Computed values

Formula	Space group	Method	Computed minimum vertical band gap [eV]
MgZnGe2O6	Cm, No. 8	HSE06@PBE	3.859
PbGeSSe	Pmc21, No. 26	GW (G0W0@PBE)	1.090